DFT results

Formula, Symmetry, System, Theory, Remark, Bulk modulus [GPa]
Br6 Ni1 Sr1, "R-3, No. 148", -, PET-OMat-S (machine-learned potential), -, 21
Cu2Zn3Ga3, R32, -, DFT-r2SCAN, -, 100
Ge5 Se8 Sn3, "Cm, No. 8", -, PET-MAD-S 1.6 (machine-learned potential), doubtful: it relaxed to a cell whose proportions differ from the given one's by over 8%, 31
Pb6SnSSe6, R3m, -, DFT-PBEsol, -, 55
Na1 Se4 Ta1 Tl2, "I-42m, No. 121", -, DFT-PBEsol, -, 25
As1 In6 P4 Sb1, "C222, No. 21", -, DFT-r2SCAN, -, 61
Ti2W2N3, I4/mmm, -, PET-OMat-S (machine-learned potential), -, 304
P1 Si3 Ta4, "R-3m, No. 166", -, PET-MAD-S 1.6 (machine-learned potential), -, 160
Ca1 O5 Te2, "C2/c, No. 15", -, MACE-MPA-0+D3(BJ) (machine-learned potential), -, 45
YbCl2, Pnnm, -, DFT-PBEsol, -, 27
Mg2Mn4Se4TeS, Cm, -, PET-OMat-S (machine-learned potential), -, 47
Cu1 O1 Y3, "P4/mbm, No. 127", -, DFT (LDA), -, 96
Ga2 Mg1 Se4, "P-42m, No. 111", -, DFT-PBEsol, -, 41
Al3 P3 S3 Tl2, "Pmm2, No. 25", -, PET-OMat-S (machine-learned potential), -, 39
Cd1 Cl3 Rb1, "Pm-3m, No. 221", on the lattice of RbMnCl3, MACE-MPA-0 (machine-learned potential), -, 51
S4 Sn1 W1, "R3m, No. 160", -, rVV10, -, 47